Computed values

LiYZr2O6 [Pmc21] / r2SCAN / calculated min. direct gap 5.04 eV
Li2VSiO5 [P4/nmm] / PBEsol / calculated min. direct gap 0.98 eV